Calculated properties

amorphous InGaZnO$_4$ with 6.0 HCl nm⁻² adsorbed on the clean surface, 1.16 nm² cell by r²SCAN+rVV10 (remark: a rebuilt layer, which a real surface needn't reach; from a provisional projection; one patch of a glass that a learned potential made) => mean ICOHP of the intact back bonds to Ga, In, Zn before the modification (surface O bonded to 1 H of the added atoms) -5.24 eV, mean ICOHP of the intact back bonds to Ga, In, Zn after the modification (surface O bonded to 1 H of the added atoms) -4.00 eV